First-principles data

GGA-PBE gives GeSiO4 [P21] (-2.4% biaxial strain in the (100) plane) an electron band mass of 0.57 m_0.
LDA (VWN) predicts that Ba2MgTeO6 [Fm-3m, cubic] has an electron band mass of 0.34 m_0.
GGA-PBE gives monoclinic gallium sesquisulfide [Cc, monoclinic] an electron band mass of 0.24 m_0.
GGA-PBEsol gives YGaN2 [R3m, rhombohedral] an electron band mass of 0.16 m_0.